* ordered ScAl0.75Ga0.25 in Cm: r2SCAN meta-GGA (remark: doubtful: the cell and its end members may not have kept one structure) energy of mixing from ScGa and ScAl in the Cmcm structure 10.63 meV/atom
* Sc4AlGa3 in Cm: DFT (PBEsol) (remark: doubtful: the cell and its end members may not have kept one structure) energy of mixing from ScGa and ScAl in the Cmcm structure 10.56 meV/atom